First-principles data

DFT (r2SCAN) predicts that BaNi2Al in Pnma has a volume of 19.9 Å^3/atom.
DFT (r2SCAN) gives Zr5N6 in Cmcm a density of states at the Fermi level of 0.244 per eV per atom.